First-principles data

compound & symmetry & method & heat of formation [eV atom⁻¹] & experiment \\
\hline
Y6CuZn5 & No. 65 & DFT-r2SCAN & -0.4 & - \\
ZrS2 & No. 11 & DFT-r2SCAN & -1.8 & ZrS2 (P-3m1): formation enthalpy -135.3 kcal/mol (298 K) \\
Ba5Ru2O9Br2 & P63/mmc & DFT-r2SCAN & -2.4 & - \\
RbPu2SbS8 & No. 8 & r2SCAN+rVV10 & -1.2 & - \\
Ca2RhGa & P21/m & DFT-r2SCAN & -0.5 & - \\
KWF5 & No. 15 & r2SCAN+U & -2.9 & - \\
LaNi3Ga2 & No. 191 & DFT-r2SCAN & -0.5 & - \\
Sc5Pt9Si7 & No. 174 & DFT-r2SCAN & -1.2 & - \\
Pd6Au5S & Immm & DFT-r2SCAN & -0.1 & - \\
TlBiCr2O8 & No. 147 & DFT-r2SCAN & -1.6 & - \\
K3YIn2O6 & No. 12 & DFT-r2SCAN & -2.2 & - \\
Mg5AgGa2 & No. 55 & DFT-r2SCAN & -0.1 & - \\